{"compound": "AuSnBi2", "space_group": "Pmmn", "system": "(100) surface, 5.9 Å film", "method": "PBEsol+D3(BJ)", "work function [eV]": 4.3}
{"compound": "ZrNbSe2Te2", "space_group": "#10", "system": "Bi substitutional on Te (Bi_Te), 1 in every 8 substituted", "method": "MACE-MPA-0 (machine-learned potential)", "remark": "doubtful: it includes the strain energy of another functional's geometry", "substitution energy [eV]": 1.2}
{"compound": "Pt7Ni2", "space_group": "#162", "system": "(11-20) surface, 9.4 Å thick layer", "method": "EAM (force field)", "surface energy per unit area [J m-2]": 2.5}
{"compound": "Mg7In2", "space_group": "#162", "system": "(11-20) surface, 11.0 Å thick layer", "method": "HSE06 hybrid DFT", "calculated band-gap energy [eV]": 0.0}
{"compound": "RbMgBi", "space_group": "#129", "system": "neutral Mg vacancy (V_Mg), cell size N_atoms = 24", "method": "HSE06 hybrid DFT", "remark": "doubtful: the moment doesn't fit the electron count, so bands are partly filled on this k-mesh", "calculated largest gap near EF [eV]": 0.268, "calculated E_LUMO − E_HOMO [eV]": 0.000, "net spin magnetisation per cell [μB]": 1.5, "highest spin magnetic moment among all atomic sites [μB]": 0.206}
{"compound": "Si11C", "space_group": "#25", "system": "As substitutional on Si (As_Si) (site 5 of 7), 1 in every 44 substituted", "method": "HSE06 hybrid DFT", "remark": "doubtful: it includes the strain energy of another functional's geometry", "substitution energy [eV]": 0.0}
{"compound": "Hf3Pt2PdZnIn2", "space_group": "#38", "method": "HSE03", "density of states within about 0.2 eV of the Fermi energy [states/eV per atom]": 0.232}
{"compound": "NaCrF6", "space_group": "#225", "system": "(001) surface, 4.1 Å thick layer", "method": "r2SCAN meta-GGA", "remark": "doubtful: the reference from which the result counts may be unsound", "surface energy per unit area [J m-2]": 0.1}